According to rev-vdW-DF2, cyclo-CH2CH2CH2CHCHCH adsorbed on Ru(10-15) (remark: this method missed its lab check) has a formation energy referenced to gas-phase CH4 and H2 of 3.34 eV.
At the ωB97M-V/SMD//B3LYP-D4 with 12 explicit outer waters plus a DLPNO-CCSD(T) correction found without them level, the ionization equilibrium [PO2(OH)2]⁻ ⇌ H⁺ + [PO3(OH)]²⁻ in water (remark: the same calculation in ωB97M-V/SMD missed its lab check; the method's mean absolute error on like measurements is 1.9 log units) shows a pK_a at 25 °C of 7.1.
At the optB86b-vdW on r2SCAN geometries level, W solute in dimolybdenum carbide (Mo2C) [Pbcn] (chemical-potential range limited by precipitation of the pure elements or by vacancies forming spontaneously, without other compounds as competing phases) (remark: the same calculation in r2SCAN missed its lab check) shows an equilibrium Ea for Mo-vacancy-assisted diffusion from the ground-state site, Mo-rich of 5.43 eV and an equilibrium activation energy Q for diffusion via Mo vacancies in the C-rich limit, measured from its lowest-energy site of 5.15 eV.
At the r2SCAN+rVV10 level, cubic zinc-blende GaN with 25% of the cations substituted by B (zero external stress, random alloy modelled by one Ga36B12N48 SQS) shows an average AIM (Bader) charge of Ga of 1.65 e, an average AIM (Bader) charge of B of 2.20 e and an average AIM (Bader) charge of N of -1.78 e.
According to PBEsol (partly with r2SCAN force constants) + T-matrix and Boltzmann transport, O_{i} in c-boron nitride (neutral charge state, defect density 1×10²⁰ cm⁻³) (remark: the same calculation in r2SCAN missed its lab check; from a small supercell, whose images affect the defect strongly) has a relative reduction in κph (300 K) of 51 % and a Δ(1/κ) at 300 K of 1.2 m K/kW.
According to PBEsol ΔSCF on r2SCAN+rVV10 geometries, a Si atom (bonded to 2 N and 2 C) of intact adsorbed SiMe2(NMe2)2 on OH-terminated m-ZrO2(-111) (4.5 bridging OH nm⁻²) (surface coverage 0.75 nm⁻²) (remark: not checked against measurements; a bond of the surface opens) has a Si 2p3/2 core-level shift relative to Si bonded to 2 N and 2 C in gas-phase SiMe2(NMe2)2 of 0.29 eV.
At the r2SCAN meta-GGA level, a Ga atom (bonded to 5 O; 1.99 Å from the defect) at an O vacancy holding one H (charge -1; as H on metal; the missing O was bonded to 1 Ga and 3 Zn; nearest metals Ga at 1.6 Å, Zn at 1.6 Å, Ga at 2.0 Å, Ga at 3.2 Å and Ga at 3.3 Å) in amorphous indium gallium zinc oxide with an atomic ratio of In:Ga:Zn = 1:3:2 (remark: not checked against measurements; a learned potential made the glass; it may ionize in a larger cell; metals trap two of the electrons, and in HSE06 such forms are almost never as stable as charge +1; without the cell's charged background, about 0.2 eV higher per unit of positive charge; with the core hole its sign may differ) shows an initial-state Ga 1s core-level binding energy shift relative to the Ga average in the defect-free film of -0.22 eV and a change in the atom's initial-state Ga 1s binding energy on introducing the defect of -0.25 eV.
At the optB88-vdW//r2SCAN+rVV10 level, the reaction O-H* + Hf(NO3)4 → O-Hf(NO3)3* + HNO3 on amorphous Ta2O5 with 4.7×10¹⁴ OH/cm² (A = 1.27 nm² per cell) (remark: r2SCAN+rVV10 missed its lab check on barriers; one patch of a glass that a learned potential made; the saddle may be that of another motion; the slab has a lower form) shows an activation energy Ea referenced to the adsorbed state of 1.24 eV and a saddle-point energy relative to the isolated reactants of -1.19 eV.
According to scalar-relativistic r2SCAN, an isolated pair of neutral B and Cs atoms (lowest electronic state found, spin-unrestricted) has a twice the total spin projection (2S_z) at 1.3 Å of 2, a twice the total spin projection (2S_z) at 1.4 Å of 2, a twice the total spin projection (2S_z) at 1.5 Å of 2, a twice the total spin projection (2S_z) at 1.6 Å of 2, a twice the total spin projection (2S_z) at 1.8 Å of 2 and a twice the total spin projection (2S_z) at 2 Å of 2.
According to r2SCAN meta-GGA, ScNiC2 [P4/nmm] (r2SCAN structure) has a ballistic conductance per unit area across the (001) plane of 0.564 ×10¹⁵ S/m², a ballistic conductance per unit area across the (100) plane of 0.536 ×10¹⁵ S/m², a ballistic conductance per unit area across the (110) plane of 0.567 ×10¹⁵ S/m², a ballistic conductance per unit area across the (101) plane of 0.555 ×10¹⁵ S/m² and a ballistic conductance per unit area across the (111) plane of 0.569 ×10¹⁵ S/m².
At the r2SCAN meta-GGA level, an In atom (bonded to 5 O; to 6 O without the defect; 2.45 Å from the defect) at an O vacancy holding two H (charge +2; as one H on metal and a hydroxyl; the missing O was bonded to 1 In and 2 Zn; nearest metals Zn at 1.9 Å, In at 2.2 Å, Zn at 2.4 Å, In at 3.1 Å and Zn at 3.6 Å) in amorphous indium gallium zinc oxide with an atomic ratio of In:Ga:Zn = 2:1:3 (remark: such values missed their lab check, which had only other elements; a learned potential made the glass; the sign means little, as η is near 1) shows a nuclear quadrupole interaction constant C_Q(¹¹⁵In) of -90 MHz and a η (EFG) of 0.99.
At the rev-vdW-DF2 level, the reaction Ti(N(CH3)2)2* → Ti(CH3NCH2)(N(CH3)2)* + H* on N/Ti-terminated TiN(100) (remark: this method missed its lab check; the barrier may be too low, as DFT didn't follow the whole path; the top lies below the separated reactants or products) shows an activation energy from the adsorbed reactant of 0.40 eV.
At the r2SCAN+rVV10 level, polar orthorhombic (Pca21) Hf0.5Zr0.5O2 with Al on 6.25% of the cation sites and compensating vacancies on 1.56% of the O sites ((001) film, in-plane biaxial strain +1%, a single quasi-random Hf15Zr15Al2O63 configuration) shows an effective coordination number of Al of 4.9, an average bond length lav of Al of 1.898 Å, an effective coordination number of Hf of 6.5, an average bond length lav of Hf of 2.129 Å, an effective coordination number of Zr of 6.4 and an average bond length lav of Zr of 2.139 Å.
At the HSE06-D3(BJ)//r2SCAN+rVV10 level, the reaction [C4H4N]* + HfCp(NMe2)3 → NMe2* + [C4H4N]Hf(C5H5)(NMe2)2 (HfCp(NMe2)3 = (cyclopentadienyl)tris(dimethylamido)hafnium) at a full inhibitor layer of pyrrole (bound by pyrrole + OH* → C4H4N* + H2O; 3.3 per nm²), less one molecule per cell, on amorphous HfO2 with 6.7×10¹⁴ OH/cm² (A = 1.19 nm² per cell) (remark: not checked against measurements; from a constrained structure, not a true saddle; one patch of a glass that a learned potential made) shows a saddle-point energy relative to the isolated reactants of -0.18 eV and an activation energy Ea referenced to the adsorbed state of 1.42 eV.
At the DLPNO-CCSD(T)/CBS//B3LYP-D4 plus ωB97M-V/SMD solvation level, the aqueous reaction H3PO4 + [BF(OH)2(OSiH3)]⁻ → [P(O)(OH)2(OBF(OH)2)]⁻ + SiH3(OH) (solutes in molecular (undissociated) form, 1 M in pure water, implicit solvation only) (remark: checked against only a few measurements) shows a change in Gibbs energy on reaction at 25 °C of -34.9 kJ/mol.
According to optB88-vdW on rev-vdW-DF2 geometries, an ordered monolayer of the alkene C12H7F17 (Si-H* + R-CH=CH2 → Si-CH2CH2R*, R = 1H,1H,2H,2H-perfluorodecyl) on (111)-oriented silicon passivated with one hydrogen atom on each topmost atom (3.13 × 10¹⁴ molecules/cm², 2 per cell) (remark: this kind of calculation missed its lab check; such changes were mostly too negative) has a work function shift ΔΦ on coating (vacuum-level step, excluding band bending) of 0.67 eV.
At the r2SCAN-D4//ωB97X-D3(BJ) level, the gas-phase dissociation InMe2(OAc) → InMe2 + OAc (remark: not checked against measurements) shows a D_0 of 4.23 eV.
At the HSE06 hybrid DFT level, substitutional aluminum (Al_In) with additional hydrogen near the a-Al2O3/a-In3GaZn2O8 heterointerface (d_int = 0.1 Å (in a-Al2O3, from interface #1)) (remark: one site in one model; its depth differs with its charge; this method missed its lab check) shows a Fermi contact coupling of 17O at the atom carrying the most spin, charge state +2 of -44.8 MHz.
At the PBE0-D3(BJ)//ωB97X-D3(BJ) level, the ionizing collision of an electron with a free GeCl(NH2) molecule producing Ge(NH2) + Cl⁺ + 2e (remark: not checked against measurements) shows a thermochemical reaction threshold ΔE(0 K) of 17.14 eV.
At the r2SCAN+rVV10 level, free-standing wz-ZnO(11-20) (bulk space group P6_3mc, thickness of 10 cation layers) (after adsorption of 1 H2O per 29 Å² on each of the two surfaces) (remark: not checked against measurements) shows a bulk-normalized polar displacement at the slab center (component along the bulk polarization) of 100 %, an in-plane cation–anion polar displacement magnitude δ∥ at the film center of 0.623 Å and a magnitude of the out-of-plane cation–anion polar displacement at the film center of 0.000 Å.
According to ωB97M-V//ωB97X-D3(BJ), the gas-phase dissociative ionization e⁻ + HfCp2Br2 → HfCpBr2⁺ + Cp + 2 e⁻ (remark: not checked against measurements) has a thermochemical reaction threshold ΔE(0 K) of 10.71 eV.
At the DFT (PBEsol) level, the open ledge with line direction [11-2] on the (111)-oriented surface of copper (Cu) [Fm-3m] (one atomic layer in height, derived from (465) without reconstruction, steps separated by terraces of width 12.6 Å) (remark: such dipoles came out smaller than the few measured ones) shows a step-induced dipole moment μ per edge repeat (μ > 0 lowers the work function) of 0.275 D.
According to r2SCAN meta-GGA, interstitial O in amorphous InGaZnO4 (at a site where it rests at charge 0 as a peroxide ion, with O bonded to Ga at 1.85 Å, In at 2.28 Å, In at 2.29 Å, and O bonded to Zn at 1.96 Å, In at 2.22 Å, Fermi level at the conduction band minimum, against ½O2) (remark: a learned potential made the glass; not checked against measurements, and a related check on crystals missed; a single hole may be bound too weakly; one site in one model) has an E_form, charge state -1 of 0.42 eV.
At the B2GP-PLYP-D3(BJ)//ωB97X-D3(BJ) level, the gas-phase ion-pair formation e⁻ + Co(O)H2 → CoH2⁺ (rearranged) + O⁻ + e⁻ (remark: not checked against measurements; the double hybrid and the other functionals disagree; spin-contaminated; a species has a lower, rearranged form; the neutral has a lower form) shows a thermochemical reaction threshold ΔE(0 K) of 7.62 eV.